## ZnSe, P_Se, N↑ − N↓ equivalent to 0 μB at q = +1 and 1 μB at q = 0
DFT (r2SCAN) results
remark: one charge would lose its carrier to a band; from an extrapolated curve; such values missed their lab check
relaxation energy (charge +1, from the geometry of charge 0): 0.59 eV

## monoclinic ZrO2 [P21/c], Cd_Zr, N↑ − N↓ equivalent to 0 μB at q = 0 and 1 μB at q = -1
hybrid DFT (HSE06) results
remark: a lower electronic state was found; one charge is never the lowest (negative U); such values missed their lab check
relaxation energy (charge 0, from the geometry of charge -1): 2.50 eV

## rutile GeO2, Zn_Ge, N↑ − N↓ equivalent to 1 μB at q = -1 and 0 μB at q = -2
DFT (r2SCAN) results
remark: such values missed their lab check
relaxation energy (charge -1, from the geometry of charge -2): 0.53 eV
Huang Rhys factor (charge -1, from the geometry of charge -2): 7.3
effective phonon energy (charge -1, along the -1/-2 configuration coordinate): 57 meV
relaxation energy (charge -2, from the geometry of charge -1): 0.65 eV
Huang Rhys factor (charge -2, from the geometry of charge -1): 8.9
effective phonon energy (charge -2, along the -1/-2 configuration coordinate): 62 meV

## GaN, Al_Ga-Li_Ga, N↑ − N↓ equivalent to 1 μB at q = -1 and 0 μB at q = -2
HISS results
remark: such values missed their lab check
relaxation energy (charge -1, from the geometry of charge -2): 0.84 eV
Huang Rhys factor (charge -1, from the geometry of charge -2): 19
effective phonon energy (charge -1, along the -1/-2 configuration coordinate): 39 meV
relaxation energy (charge -2, from the geometry of charge -1): 0.92 eV
Huang Rhys factor (charge -2, from the geometry of charge -1): 19
effective phonon energy (charge -2, along the -1/-2 configuration coordinate): 45 meV

## CaF2 [Fm-3m], La on Ca's site, net spin 0 μB at charge -1 and 1 μB at charge -2
DFT (r2SCAN) results
remark: one charge would lose its carrier to a band; such values missed their lab check
relaxation energy (charge -1, from the geometry of charge -2): 1.03 eV
Huang Rhys factor (charge -1, from the geometry of charge -2): 21
effective phonon energy (charge -1, along the -1/-2 configuration coordinate): 41 meV
relaxation energy (charge -2, from the geometry of charge -1): 0.97 eV
Huang Rhys factor (charge -2, from the geometry of charge -1): 20
effective phonon energy (charge -2, along the -1/-2 configuration coordinate): 40 meV

## beta-Ga2O3, Hf_Ga-V_O, with the Ga site 6-coordinated by O (⟨d⟩ = 2.00 Å) and the O site 3-coordinated by Ga (⟨d⟩ = 1.87 Å), net spin moment 1 μ_B at q = +2, 0 μ_B at q = +1, q = +2 metastable
DFT (r2SCAN) results
remark: one charge is never the lowest (negative U); the pair isn't bound at some charges; from an extrapolated curve; such values missed their lab check
relaxation energy (charge +2, from the geometry of charge +1): 1.12 eV
Huang Rhys factor (charge +2, from the geometry of charge +1): 42

## rutile SnO2 [P42/mnm], Ca_Sn, N↑ − N↓ equivalent to 3 μB at q = +1 and 2 μB at q = 0
hybrid DFT (HSE06) results
remark: the spin is unsure; from an extrapolated curve; such values missed their lab check
relaxation energy (charge +1, from the geometry of charge 0): 1.01 eV
Huang Rhys factor (charge +1, from the geometry of charge 0): 31

## cubic Cu2O [Pn-3m], V_Cu, N↑ − N↓ equivalent to 1 μB at q = 0 and 0 μB at q = -1, higher-lying local minimum at q = 0
hybrid DFT (HSE06) results
remark: such values missed their lab check
relaxation energy (charge 0, from the geometry of charge -1): 0.07 eV
Huang Rhys factor (charge 0, from the geometry of charge -1): 3.9
effective phonon energy (charge 0, along the 0/-1 configuration coordinate): 12 meV
relaxation energy (charge -1, from the geometry of charge 0): 0.08 eV
Huang Rhys factor (charge -1, from the geometry of charge 0): 4.7
effective phonon energy (charge -1, along the 0/-1 configuration coordinate): 12 meV

## zinc-blende GaAs [F-43m], Se on As's site next to a vacancy of As, net spin 0 μB at charge +2 and 1 μB at charge +1
DFT (r2SCAN) results
remark: one charge is never the lowest (negative U); the pair isn't bound at some charges; such values missed their lab check
relaxation energy (charge +2, from the geometry of charge +1): 0.51 eV
relaxation energy (charge +1, from the geometry of charge +2): 0.52 eV

## hexagonal La2O3 [P-3m1], Sb_La, N↑ − N↓ equivalent to 1 μB at q = +1 and 0 μB at q = 0
DFT (r2SCAN) results
remark: one charge is never the lowest (negative U); such values missed their lab check
relaxation energy (charge +1, from the geometry of charge 0): 0.93 eV
Huang Rhys factor (charge +1, from the geometry of charge 0): 24
effective phonon energy (charge +1, along the +1/0 configuration coordinate): 32 meV
relaxation energy (charge 0, from the geometry of charge +1): 1.10 eV
Huang Rhys factor (charge 0, from the geometry of charge +1): 29
effective phonon energy (charge 0, along the +1/0 configuration coordinate): 32 meV

## c-In2O3, N_O, N↑ − N↓ equivalent to 1 μB at q = +2 and 0 μB at q = +1
DFT (r2SCAN) results
remark: one charge is never the lowest (negative U); such values missed their lab check
relaxation energy (charge +2, from the geometry of charge +1): 0.98 eV
Huang Rhys factor (charge +2, from the geometry of charge +1): 27
effective phonon energy (charge +2, along the +2/+1 configuration coordinate): 32 meV
relaxation energy (charge +1, from the geometry of charge +2): 1.13 eV
Huang Rhys factor (charge +1, from the geometry of charge +2): 30
effective phonon energy (charge +1, along the +2/+1 configuration coordinate): 33 meV

## low quartz (SiO2), B_i, N↑ − N↓ equivalent to 1 μB at q = +2 and 0 μB at q = +1, higher-lying local minimum at q = +2
HISS results
remark: one charge is never the lowest (negative U); such values missed their lab check
relaxation energy (charge +2, from the geometry of charge +1): 2.03 eV
Huang Rhys factor (charge +2, from the geometry of charge +1): 59
effective phonon energy (charge +2, along the +2/+1 configuration coordinate): 30 meV
relaxation energy (charge +1, from the geometry of charge +2): 2.56 eV
Huang Rhys factor (charge +1, from the geometry of charge +2): 59
effective phonon energy (charge +1, along the +2/+1 configuration coordinate): 40 meV